First-principles data

Task: estimate the optB86b-vdW on r2SCAN geometries result for interstitial cobalt in MoN (molybdenum nitride) (space group Pnma, No. 62) (remark: not checked against measurements; the perfect host can distort, which makes this less sure).
Answer: E_sol(Co) vs. bulk Co 3.59 eV

Task: estimate the HSE06//r2SCAN+rVV10 result for hydroxylated anatase TiO2 (001) surface, terminal OH density 4.7 nm⁻², following replacement of 0.8 OH nm⁻² by F (1.28 nm² slab cell).
Answer: change in the vacuum level from the unmodified surface, with potentials aligned deep in the slab 0.32 eV